DFT results

Task: estimate the HSE result for VW in Cmmm, orthorhombic.
Answer: density of states within about 0.2 eV of the Fermi level 0.703 states/eV per atom and mean Fermi velocity 6.056 10⁵ m/s

Q: What does TPSS give for Al₃AsSb₂ in P3m1, trigonal (at 2 GPa)?
A: The calculated band gap is 0.69 eV.

Task: estimate the r²SCAN result for TiV₂Ga₃ in Cmmm, orthorhombic.
Answer: volume 14.3 Å³/atom

Q: What does vdW-DF2 give for Nb₃C in Cmcm, orthorhombic?
A: The volume is 15.4 Å³/atom.

Q: What does PBEsol+DMFT give for WMo2Ru2 in Fmm2?
A: The largest lasting moment of a d shell in the paramagnet is 0.195 μB, the largest instantaneous moment of a d shell is 1.742 μB and the mass enhancement of the quasiparticles is 1.201.

Task: estimate the r²SCAN result for Sr₂Sc₂O₅ in C2/m, monoclinic.
Answer: mean electron effective mass 0.91 m_e

Q: What does GGA-PBEsol give for PdCu2 in C2/m (+2.4% uniaxial strain along [100])?
A: The density of states within about 0.2 eV of the Fermi level is 0.380 states/eV per atom, the energy relative to the unstrained cell is 2.498 meV/atom and the uniaxial stress, positive in tension is 2.592 GPa.

Task: estimate the HSE result for BeCd₂STe₂ in Cm, monoclinic.
Answer: calculated band gap 1.91 eV

Q: What does AM05 give for MgLaNi₂Bi₂ in P3̄m1, trigonal?
A: The volume is 21.0 Å³/atom.

Task: estimate the HSE result for Ga₂Al₂BAs₅ in R3m, rhombohedral.
Answer: mean electron effective mass 0.13 m_e

Q: What does rVV10 give for VSe₂ in R3m, rhombohedral?
A: The density of states within about 0.2 eV of the Fermi level is 0.376 states/eV per atom, the mean Fermi velocity is 1.502 10⁵ m/s, the spin polarisation near the Fermi level is -60.85 % and the largest spin moment on one atom is 0.930 μB.

Task: estimate the r²SCAN result for W₅Fe in P4/mmm, tetragonal (remark: without LO-TO splitting).
Answer: highest zone-center phonon frequency 255 cm-1